Calculated properties

r²SCAN ΔSCF on r²SCAN+rVV10 geometries predicts that a surface Hf atom (bonded to 6 O, and to Cl of the adsorbate; 1.7 Å below the adsorbate-free surface's top heavy atom) beside reacted SiH3Cl (split into SiH3 (on Hf and O) and Cl (on Hf)) on hydroxyl-covered monoclinic HfO2(-111) with OH densities of 2.3 nm⁻² (terminal) and 2.3 nm⁻² (bridging) (adsorption density 0.76 nm⁻²) (remark: its lab check passed, but had no case like this; other products may be lower; less sure for a transition metal in a compound) has a binding energy offset of the hafnium 4f7/2 photoemission peak from the substrate's own peak of 0.10 eV, a Hf 4f7/2 initial-state shift vs. the substrate line of 0.06 eV and a final-state contribution to the Hf 4f7/2 core-level shift relative to the substrate peak of 0.04 eV.